| formula | system | theory | remark | segregation energy from an interstitial site in bulk Ir (negative if bound) [eV] |
|---|---|---|---|---|
| C in the Σ5 (001) twist grain boundary of FCC Ir | lowest-energy interstitial site, one solute atom per 0.74 nm² | r2SCAN | this method missed its lab check | -1.10 |